B3LYP-D4/C-PCM with no outer waters gives [MoO3(C2H3O2)(OH)]²⁻ in aqueous solution (distorted trigonal bipyramidal, singlet, ligand bound by 1 carboxyl O; ligand, in any protonation state: acetate) a molybdenum–carboxyl oxygen bond length of 2.482 Å, a shortest bond length from Mo to oxo of 1.741 Å, a longest bond length from Mo to oxo of 1.746 Å and a r(Mo-OH) of 1.955 Å.

rev-vdW-DF2 gives the band of the antisymmetric Si-Cl stretch of Cl bonded to Si (2 modes per cell) at the reacting site after the step SiCl2(g) + Cl* → SiCl3* (at a surface Ge atom next to Si) on chlorine-terminated Si(001) 2×1 surface (2.4 nm² cell) (remark: the product may have lower forms) an intensity-weighted band centre (harmonic) of 566 cm^-1.

detailed balance with unit sticking on r2SCAN+rVV10//rev-vdW-DF2 gives Al(CH3)ClF adsorbed on Al-terminated γ-TiAl(110) (remark: the same calculation in rev-vdW-DF2 missed its lab check on binding energies; the slab's lower magnetic state isn't used) a log10 of the rate constant for desorption in s⁻¹ at 200 °C of -3.3, a log10 of the rate constant for desorption in s⁻¹ at 300 °C of 0.3 and a log10 of the rate constant for desorption in s⁻¹ at 400 °C of 2.8.

r2SCAN+rVV10//rev-vdW-DF2 predicts that SiHI2(ads) → SiI2(ads) + H(ads) on Si-terminated tetragonal MoSi2(112) (remark: the same calculation in rev-vdW-DF2 missed its lab check) has a forward activation barrier from the adsorbed reactant of 0.62 eV.

r2SCAN gives an In atom (neighbours O at 2.01, 2.08, 2.18, 2.23 and 2.24 Å; nearest metal Zn at 2.93 Å; 5.02 Å from the defect) at an O vacancy (charge +1; the missing O was bonded to 1 In, 1 Ga and 2 Zn; nearest metals Zn at 1.8 Å, Zn at 1.8 Å, In at 2.6 Å, Ga at 2.9 Å and Zn at 3.5 Å) in a-InGaZnO (In:Ga:Zn = 5:1:6) (remark: a learned potential made the glass; it may ionize in a larger cell; this form is never the stable one in HSE06) a s-orbital spin population in the atom's PAW sphere of 0.003 electrons, a p-orbital spin population in the atom's PAW sphere of 0.002 electrons and a d-projected spin population within the atomic PAW sphere of 0.001 electrons.

LAK on r2SCAN geometries predicts that an In atom (bonded to 5 O; 3.29 Å from the defect) at interstitial H (charge +1; as a hydroxyl; nearest metals Zn at 2.6 Å, Ga at 2.7 Å, In at 2.7 Å, Zn at 2.7 Å and Zn at 2.8 Å) in non-crystalline InGaZnO4 formed by cooling at 270 kelvin per picosecond (remark: such values missed their lab check, which had only other elements; a learned potential made the glass) has a C_Q (e²qQ/h) of ¹¹⁵In of -174 MHz.

harmonic transition-state theory on rev-vdW-DF2 predicts that the dissociation of adsorbed Ti(NH3)Br4 into adsorbed Ti(NH2)Br4 and H on the N/Ti-terminated TiN(100) surface (remark: this method missed its lab check on barriers; a much lower path may exist) has a log10 kf(200 °C) in s⁻¹ of -3.8, a log10 kf(300 °C) in s⁻¹ of -1.1, a log10 kf(400 °C) in s⁻¹ of 0.9 and a base-10 logarithm of the per-site reverse rate constant in s⁻¹ at 300 °C and unit coverages of 5.5.

ωB97M-V//PBE0-D3(BJ) predicts that the gas-phase reaction ZnH(vinyl) → ZnH2 + C2H2 (remark: not checked against measurements) has a ΔH(298 K) of reaction of 160.8 kJ/mol, a Gibbs energy change on reaction at 298 K and 1 bar of 127 kJ/mol, a Gibbs energy change on reaction at 500 K and 1 bar of 103 kJ/mol and a Gibbs energy change on reaction at 700 K and 1 bar of 79 kJ/mol.